Compound  Space group  Case  Method  Remark  Result  measured
NbHf3O8  C222  -  DFT-PBE  -  DOS near EF (about ±0.4 eV) 0.329 states/eV per atom  -
TaTiGe2  Pmmn  on the lattice of HfTiGe2  SCAN  -  DOS near EF (about ±0.4 eV) 0.467 states/eV per atom  -
HfPd4Te5Se5  P3m1  -  DFT (LDA)  -  DOS near EF (about ±0.4 eV) 0.430 states/eV per atom  -
TaNb6N7  R-3  at 9 GPa  DFT-PBEsol  -  DOS near EF (about ±0.4 eV) 0.407 states/eV per atom  -
Au5Pd3Sn8  P-3m1  in the Au5Cu3Sn8 lattice  DFT-PBE  -  DOS near EF (about ±0.4 eV) 0.403 states/eV per atom  -
Ti3C2Ge MAX phase  -  at 1.5 GPa  DFT-PBEsol  -  DOS near EF (about ±0.4 eV) 0.303 states/eV per atom  -
Y2CoAl8  P4/mmm  -  r2SCAN+rVV10  -  DOS near EF (about ±0.4 eV) 0.298 states/eV per atom  -
NiAs3  Im-3  on the lattice of NiP3  DFT-PBE  -  DOS near EF (about ±0.4 eV) 0.436 states/eV per atom  -
Chevrel-phase Mo6SnS8  -  ε_[0001] = -1.6%, uniaxial  DFT (LDA)  doubtful  DOS near EF (about ±0.4 eV) 0.481 states/eV per atom  -
CuRu2P2I2  F-43m  +1% strain along the [111] axis, no transverse cell relaxation  DFT-PBEsol  -  DOS near EF (about ±0.4 eV) 0.445 states/eV per atom  -
B2 CoFe  Pm-3m  -  r2SCAN+rVV10  doubtful: the cells may differ in a second way, such as a distortion that only some of them made, so their differences needn't come from the stated change  DOS near EF (about ±0.4 eV) 0.348 states/eV per atom; spin polarization ratio near the Fermi energy -23.32 %; highest spin magnetic moment among all atomic sites 3.099 Bohr magnetons  ordered moment 2.9 μB (for Fe, ordered alloy, neutron diffraction and magnetometer)
ZrTi2SnTe8  C2/m  -2.25% strain along the [010] axis, no transverse cell relaxation  PBE+D3(BJ)  -  DOS near EF (about ±0.4 eV) 0.517 states/eV per atom; E(ε) − E(0) 3.085 meV per atom; σ (uniaxial, tension positive) -1.531 GPa  -
Ca2Mn2O5  Pbam  -  DFT (LDA)  not the ground state  DOS near EF (about ±0.4 eV) 0.172 states/eV per atom; spin polarization ratio near the Fermi energy 18.04 %; highest spin magnetic moment among all atomic sites 3.416 Bohr magnetons  -
Co2Ir  I4/mmm  at 5 GPa  PW91  -  DOS near EF (about ±0.4 eV) 1.422 states/eV per atom; highest spin magnetic moment among all atomic sites 1.435 Bohr magnetons  -
TaNb2N3  P21/m  ε_[001] = +1%, uniaxial  DFT-PBE  -  DOS near EF (about ±0.4 eV) 0.414 states/eV per atom  -
Sr3Hf2NbO9  P-3m1  -  DFT-PBEsol  -  DOS near EF (about ±0.4 eV) 0.197 states/eV per atom  -
AuGaGeTe4  Aem2  -  DFT-PBE  -  DOS near EF (about ±0.4 eV) 0.322 states/eV per atom; energy relative to the ordered I-4 structure 49.18 meV per atom  -
cubic Ti2C  -  biaxially strained by +1% in the (001) plane  DFT-PBEsol  -  DOS near EF (about ±0.4 eV) 0.530 states/eV per atom; E(ε) − E(0) 1.564 meV per atom; direction-averaged in-plane stress σip (positive for tension) 2.003 GPa  -
NbW3S8  P-6m2  -  DFT (LDA)  doubtful  DOS near EF (about ±0.4 eV) 0.187 states/eV per atom  -
Tl2Ba2CuO6  I4/mmm  +3% biaxial strain in the (100) plane  SCAN  -  DOS near EF (about ±0.4 eV) 0.108 states/eV per atom  -
ordered NbS1.75Se0.25  Cm  -  PBE+D3(BJ)  doubtful  DOS near EF (about ±0.4 eV) 0.669 states/eV per atom  -
Nb3VO8  Cmmm  -3% uniaxial strain along [010]  LDA+U  not the ground state  DOS near EF (about ±0.4 eV) 0.457 states/eV per atom; spin polarization ratio near the Fermi energy 10.62 %; highest spin magnetic moment among all atomic sites 2.152 Bohr magnetons  -
Ti3CoNi4Si4  Pm  -  DFT-r2SCAN  -  DOS near EF (about ±0.4 eV) 0.673 states/eV per atom  -
ordered W0.75Mo0.25Si2  Cmmm  biaxially strained by +1% in the (100) plane  DFT-r2SCAN  doubtful: the average over energy may be far from the value at the Fermi level itself, and can even change the other way  DOS near EF (about ±0.4 eV) 0.098 states/eV per atom  -
Sn2WTeS8  Pmm2  -  DFT-PBEsol  doubtful: the cells may differ in a second way, such as a distortion that only some of them made, so their differences needn't come from the stated change  DOS near EF (about ±0.4 eV) 0.299 states/eV per atom  -
RuPtNi2Al8  C2  -  DFT-PBEsol  -  DOS near EF (about ±0.4 eV) 0.452 states/eV per atom  -
Ga2NAs  F-43m  -  DFT-PBEsol  -  DOS near EF (about ±0.4 eV) 0.221 states/eV per atom  -
ordered Ta0.25Nb0.75O2  Pmmm  biaxially strained by +1% in the (010) plane  DFT-PBE  -  DOS near EF (about ±0.4 eV) 0.485 states/eV per atom; E(ε) − E(0) 3.905 meV per atom; direction-averaged in-plane stress σip (positive for tension) 5.171 GPa  -
RuCo3PtSi10  Cm  at 12 GPa  DFT-PBEsol  -  DOS near EF (about ±0.4 eV) 0.234 states/eV per atom  -
VCo2NiSi2  Pmc21  biaxially strained by +2.4% in the (001) plane  DFT-r2SCAN  -  DOS near EF (about ±0.4 eV) 0.674 states/eV per atom; spin polarization ratio near the Fermi energy 11.01 %; highest spin magnetic moment among all atomic sites 1.315 Bohr magnetons  -
ordered ReS0.5Se0.25Te1.25  Pm  -  r2SCAN+rVV10  -  DOS near EF (about ±0.4 eV) 0.278 states/eV per atom  -
Ti3Rh5  Pbam  +1.12% shear strain between [100] and [001]  DFT (LDA)  -  DOS near EF (about ±0.4 eV) 0.523 states/eV per atom  -